DFT results

| crystal | case | method | remark | result |
|---|---|---|---|---|
| cleavage of hydrogen from surface-bound AlH₃Cl, with AlH₂Cl and H both staying adsorbed, on Al₃Ta(110) terminated by aluminum | - | harmonic transition-state theory on r2SCAN+rVV10//rev-vdW-DF2 | the same calculation in rev-vdW-DF2 missed its lab check on barriers | log10 of the rate constant of the forward reaction in s⁻¹ at 200 °C 11.2; log10 of the rate constant of the forward reaction in s⁻¹ at 300 °C 11.6; log10 of the rate constant of the forward reaction in s⁻¹ at 400 °C 11.9; log10 of the reverse rate constant in s⁻¹ at 300 °C, per site at unit coverages 12.0 |
| CH₃C(O)CHC(O)CH₂O(a) → CH₃C(O)CHC(CH₂)O(a) + O(a) on the Cu(111) facet | - | harmonic transition-state theory on r2SCAN+rVV10//rev-vdW-DF2 | the same calculation in rev-vdW-DF2 missed its lab check on barriers | log10 of the rate constant of the forward reaction in s⁻¹ at 200 °C 2.6; log10 of the rate constant of the forward reaction in s⁻¹ at 300 °C 4.4; log10 of the rate constant of the forward reaction in s⁻¹ at 400 °C 5.6; log10 of the reverse rate constant in s⁻¹ at 300 °C, per site at unit coverages 3.4 |
| reaction AlCpCl2* → AlCl2* + (Cp)* on Al-terminated RuAl(100) | - | harmonic transition-state theory on rev-vdW-DF2 | this method missed its lab check on barriers; the saddle has no imaginary mode on a rigid slab; close to its periodic image, so may depend on the cell's size; the saddle is mainly another motion than the bond's breaking | log10 of the rate constant of the forward reaction in s⁻¹ at 200 °C 4.8; log10 of the rate constant of the forward reaction in s⁻¹ at 300 °C 6.0; log10 of the rate constant of the forward reaction in s⁻¹ at 400 °C 6.8; log10 of the reverse rate constant in s⁻¹ at 300 °C, per site at unit coverages 8.4; log10 of the reaction probability per incident gas molecule at 300 °C 0.0 |
| reaction C2H4* → 2 CH2* on Sc/Si-terminated ScSi(010) (axes c < a < b) | - | harmonic transition-state theory on optB88-vdW//rev-vdW-DF2 | the same calculation in rev-vdW-DF2 missed its lab check on barriers; the program warned about an electronic state | log10 of the rate constant of the forward reaction in s⁻¹ at 200 °C -6.1; log10 of the rate constant of the forward reaction in s⁻¹ at 300 °C -2.7; log10 of the rate constant of the forward reaction in s⁻¹ at 400 °C -0.4; log10 of the reverse rate constant in s⁻¹ at 300 °C, per site at unit coverages 3.3; log10 of the reaction probability per incident gas molecule at 300 °C -10.4 |
| cleavage of oxygen from surface-bound HCO, with CH and O both staying adsorbed, on NbSi₂(101̄2) terminated by silicon | - | harmonic transition-state theory on rev-vdW-DF2 | this method missed its lab check on barriers | log10 of the rate constant of the forward reaction in s⁻¹ at 200 °C 9.8; log10 of the rate constant of the forward reaction in s⁻¹ at 300 °C 10.4; log10 of the rate constant of the forward reaction in s⁻¹ at 400 °C 10.8 |
| IrCl(CO)₃* + AlI₃* → Ir(CO)₃* + AlClI₃* step on the (110) surface of IrAl with mixed Al/Ir termination | - | harmonic transition-state theory on rev-vdW-DF2 | this method missed its lab check on barriers; the barrier may be far too high, as the path may not begin at the reactant's lowest pose; only an estimate, as no saddle converged | log10 of the forward reaction rate per site in s⁻¹ at unit coverages and 200 °C 5.6; log10 of the forward reaction rate per site in s⁻¹ at unit coverages and 300 °C 7.0; log10 of the forward reaction rate per site in s⁻¹ at unit coverages and 400 °C 7.9 |
| reaction SiCl4* → SiCl3* + Cl* on Si-terminated tetragonal MoSi2(112) precovered with 3.2 CH per nm² | 1.24 nm² cell | harmonic transition-state theory on r2SCAN+rVV10//rev-vdW-DF2 | the same calculation in rev-vdW-DF2 missed its lab check on clean surfaces' barriers; the saddle is mainly another motion than the bond's breaking | log10 of the rate constant of the forward reaction in s⁻¹ at 200 °C 7.1; log10 of the rate constant of the forward reaction in s⁻¹ at 300 °C 8.0; log10 of the rate constant of the forward reaction in s⁻¹ at 400 °C 8.7; log10 of the reverse rate constant in s⁻¹ at 300 °C, per site at unit coverages -8.7; log10 of the reactive uptake coefficient at 300 °C, excluding site blocking by the layer -3.7 |
| Al(CH₃CH(CH₂)CH₃)2I* → Al(CH₃CH(CH₂)CH₃)2* + I* on the Al-terminated γ-TiAl(110) surface | - | harmonic transition-state theory on RPBE//rev-vdW-DF2 | only an estimate, as no saddle converged | log10 of the rate constant of the forward reaction in s⁻¹ at 200 °C 12.7; log10 of the rate constant of the forward reaction in s⁻¹ at 300 °C 12.7; log10 of the rate constant of the forward reaction in s⁻¹ at 400 °C 12.6; log10 of the reverse rate constant in s⁻¹ at 300 °C, per site at unit coverages 10.6; log10 of the reaction probability per incident gas molecule at 300 °C -6.2 |
| reaction Ru(C6H6)(chd)* → Ru(C6H6)* + chd* on Ru/Si-terminated CsCl-type RuSi(110) | chd: 1,3-cyclohexadiene | harmonic transition-state theory on optB88-vdW//rev-vdW-DF2 | the same calculation in rev-vdW-DF2 missed its lab check on barriers; only an estimate, as no saddle converged | log10 of the rate constant of the forward reaction in s⁻¹ at 200 °C -16.8; log10 of the rate constant of the forward reaction in s⁻¹ at 300 °C -11.4; log10 of the rate constant of the forward reaction in s⁻¹ at 400 °C -7.6; log10 of the reverse rate constant in s⁻¹ at 300 °C, per site at unit coverages -27.8; log10 of the reaction probability per incident gas molecule at 300 °C -21.3 |
| surface reaction Ti(NH₂)F₃(ads) + H(ads) → Ti(NH₂)F₂(ads) + HF(ads) on N/Ti-terminated TiN(100) | - | harmonic transition-state theory on r2SCAN+rVV10//rev-vdW-DF2 | the same calculation in rev-vdW-DF2 missed its lab check on barriers; freeing the products takes more than this barrier; a reactant or product has no intact minimum | log10 of the forward reaction rate per site in s⁻¹ at unit coverages and 200 °C -14.8; log10 of the forward reaction rate per site in s⁻¹ at unit coverages and 300 °C -9.8; log10 of the forward reaction rate per site in s⁻¹ at unit coverages and 400 °C -6.3 |
| SiHCl₂(ads) → SiHCl(ads) + Cl(ads) on CoSi(100) with mixed Co/Si termination | - | harmonic transition-state theory on RPBE//rev-vdW-DF2 | - | log10 of the rate constant of the forward reaction in s⁻¹ at 200 °C 10.7; log10 of the rate constant of the forward reaction in s⁻¹ at 300 °C 11.0; log10 of the rate constant of the forward reaction in s⁻¹ at 400 °C 11.3; log10 of the reverse rate constant in s⁻¹ at 300 °C, per site at unit coverages 12.1 |
| Al(CH₃CH(CH₂)CH₃)F* → AlF* + CH₃CH(CH₂)CH₃* on the Al/Co-terminated CoAl(110) surface | - | harmonic transition-state theory on optB88-vdW//rev-vdW-DF2 | the same calculation in rev-vdW-DF2 missed its lab check on barriers | log10 of the rate constant of the forward reaction in s⁻¹ at 200 °C 8.2; log10 of the rate constant of the forward reaction in s⁻¹ at 300 °C 8.9; log10 of the rate constant of the forward reaction in s⁻¹ at 400 °C 9.3; log10 of the reverse rate constant in s⁻¹ at 300 °C, per site at unit coverages 7.6 |
| the reaction Zr(N(CH3)2)4* + H* → Zr(N(CH3)2)3* + HN(CH3)2* on Si-terminated ZrSi2(021) (axes c < a < b) | - | harmonic transition-state theory on rev-vdW-DF2 | this method missed its lab check on barriers; the saddle is only one stage's, and another may be higher; a much lower path may exist; DFT didn't follow the whole path | log10 of the forward reaction rate per site in s⁻¹ at unit coverages and 200 °C -0.4; log10 of the forward reaction rate per site in s⁻¹ at unit coverages and 300 °C 2.2; log10 of the forward reaction rate per site in s⁻¹ at unit coverages and 400 °C 4.0; log10 of the reverse rate constant in s⁻¹ at 300 °C, per site at unit coverages 1.5 |
| Langmuir–Hinshelwood step cyclo[C(CHC)CHCCHCHCH](a) + O(a) → cyclo[C(CHC)CCCHCHCH](a) + OH(a) over Ru(101̄1) | - | harmonic transition-state theory on r2SCAN+rVV10//rev-vdW-DF2 | the same calculation in rev-vdW-DF2 missed its lab check on barriers; the barrier may be too low, as DFT didn't follow the whole path | log10 of the forward reaction rate per site in s⁻¹ at unit coverages and 200 °C -4.5; log10 of the forward reaction rate per site in s⁻¹ at unit coverages and 300 °C -1.5; log10 of the forward reaction rate per site in s⁻¹ at unit coverages and 400 °C 0.7; log10 of the reverse rate constant in s⁻¹ at 300 °C, per site at unit coverages 1.1 |
| MoOF₂(a) → MoOF(a) + F(a) on the Mo(111) facet | - | harmonic transition-state theory on RPBE//rev-vdW-DF2 | - | log10 of the rate constant of the forward reaction in s⁻¹ at 200 °C 11.7; log10 of the rate constant of the forward reaction in s⁻¹ at 300 °C 12.0; log10 of the rate constant of the forward reaction in s⁻¹ at 400 °C 12.1; log10 of the reverse rate constant in s⁻¹ at 300 °C, per site at unit coverages 11.0 |
| cleavage of oxygen from surface-bound HCO, with CH and O both staying adsorbed, on Mo₃Si(110) terminated by silicon | - | harmonic transition-state theory on rev-vdW-DF2 | this method missed its lab check on barriers | log10 of the rate constant of the forward reaction in s⁻¹ at 200 °C 9.2; log10 of the rate constant of the forward reaction in s⁻¹ at 300 °C 9.9; log10 of the rate constant of the forward reaction in s⁻¹ at 400 °C 10.4; log10 of the reverse rate constant in s⁻¹ at 300 °C, per site at unit coverages 1.9 |